First-principles data

According to HSE06+rVV10 on r²SCAN+rVV10 geometries, one Zn atom on suspended single-layer 1H-WSe₂ with a vacancy cluster of one W plus three nearest-neighbour Se atoms, cut from the top face (remark: not checked against measurements; leaving the opening costs more) has a penetration barrier from above, relative to the landing site of 0.32 eV and a crossing barrier from the lower face to the upper face, with the landed adatom as initial state of 0.16 eV.
According to rev-vdW-DF2 on r²SCAN+rVV10 geometries, one Ca atom on free-standing monolayer 1H-WS2 with a vacancy of one W and all its six S neighbours (remark: not checked against measurements; the empty opening is metastable; leaving the opening costs more) has a penetration barrier through the sheet from the landing site of 0.59 eV.
According to rev-vdW-DF2 on r²SCAN+rVV10 geometries, B/1H-WS₂ (one B atom, free-standing monolayer, one top-side V_S) (remark: r2SCAN+rVV10 missed the one such barrier measured; bonds of the sheet break open; only between two bound sites, not for getting free; partly strain, at r2SCAN+rVV10's lattice constant) has a barrier to pass through the sheet from where it lands, from above of 2.90 eV and a below-to-above crossing barrier from the landing site of 0.94 eV.
According to RPBE on r²SCAN+rVV10 geometries, one Sc atom on free-standing monolayer h-BN with a four-atom hole (one N and its three neighbours) whose 6 rim atoms are replaced by O (remark: not checked against measurements; leaving the opening costs more) has a penetration barrier through the sheet from the landing site of 0.37 eV.
At the HSE06+rVV10 on r²SCAN+rVV10 geometries level, Y adatom on free-standing O-doped 1H-MoTe₂ monolayer (one upper-face Te replaced by O) (remark: not checked against measurements; a trap on the path costs more to leave; from below, a trap on the path costs more to leave; assumes that the spin changes freely) shows a penetration barrier from above, relative to the landing site of 2.77 eV and a crossing barrier from the lower face to the upper face, with the landed adatom as initial state of 0.58 eV.
At the r²SCAN+rVV10 level, one Cd atom on suspended single-layer 1H-MoSe₂ with a vacancy cluster of one Mo plus three nearest-neighbour Se atoms, cut from the top face (remark: not checked against measurements; leaving the opening costs more) shows a penetration barrier from above, relative to the landing site of 0.28 eV and a crossing barrier from the lower face to the upper face, with the landed adatom as initial state of 0.17 eV.
According to rev-vdW-DF2 on r²SCAN+rVV10 geometries, one C atom on free-standing monolayer 1H-WSe₂ with two Se vacancies, one in each face and as close as they can be (remark: r2SCAN+rVV10 missed the one such barrier measured; bonds of the sheet break open; only between two bound sites, not for getting free; partly strain, at r2SCAN+rVV10's lattice constant) has a penetration barrier through the sheet from the landing site of 0.35 eV.
At the r²SCAN+rVV10 level, single Cd adatom on a free-standing pristine GaS monolayer (remark: not checked against measurements) shows a penetration barrier through the sheet from the landing site of 2.71 eV.
According to HSE06+rVV10 on r²SCAN+rVV10 geometries, Re adatom on free-standing 1T-phase PtSe₂ monolayer with a single Pt monovacancy (remark: not checked against measurements; the top is a crossing of two electronic states; a trap on the path costs more to leave; from below, a trap on the path costs more to leave) has a penetration barrier from above, relative to the landing site of 0.17 eV and a crossing barrier from the lower face to the upper face, with the landed adatom as initial state of 4.52 eV.
According to r²SCAN+rVV10, one Re atom on free-standing monolayer 1H-WSe2 with two neighbouring empty Se columns (remark: not checked against measurements; leaving the opening costs more) has a penetration barrier through the sheet from the landing site of 0.64 eV.
At the r²SCAN+rVV10 level, individual Sc atom on free-standing graphene with a pore-6 defect (six atoms of one ring removed), its 6 edge atoms each decorated with a single F (remark: not checked against measurements; a trap on the path costs more to leave; leaving the opening costs more) shows a penetration barrier through the sheet from the landing site of 0.27 eV.